{"compound": "hexagonal Sc4SbS3", "space_group": "P63/mmc", "method": "r2SCAN meta-GGA", "density [g/cm³]": 4.26, "energy above competing phases [meV/atom]": 38, "cohesive energy [eV/atom]": 5.28, "states at Fermi level [per eV per atom]": 0.55}